compound, case, method, remark, "segregation energy E_seg, referenced to the lowest-energy site in bulk Cu (negative means segregation is favorable) [eV]"
fcc Cu asymmetric Σ75 grain boundary (3 -4 0)/(2 -11 10) (52.2°) with interstitial N, "site ranked 30 of 90 from the most stable by a learned potential, 1.04 solute atoms per nm²", RPBE, not checked against measurements, -0.37